DFT results

compound	symmetry	case	theory	remark	result
ordered Hf₀.₅Zr₀.₅S₀.₂₅Se₁.₇₅	P3m1	-1.5% biaxial strain in the (0001) plane	rev-vdW-DF2	-	calculated VBM–CBM gap 0.00 eV
Ir2AuCu21	P2/m	-	HSE06 hybrid DFT	-	atomic volume 12.5 Å^3/atom
Hg₂Pb₃SnS₆	P3m1	-	TM	doubtful: it includes the strain energy of another functional's geometry	ΔE_f -0.41 eV/atom
ordered Hf₀.₅Ti₀.₅MoO₅	P1̄	+0.8% uniaxial strain along [001]	HSE06 hybrid DFT	-	atomic volume 16.1 Å^3/atom